First-principles data

Task: estimate the DFT-PBEsol result for GaInP2 (P3m1) ((0001) biaxial strain, ε_∥ = +1.6%, ε_⊥ = 0).
Answer: mean nearest-neighbour distance 2.427 Å, shortest Ga nearest-neighbour distance 2.371 Å and d_max from Ga to its first coordination shell 2.449 Å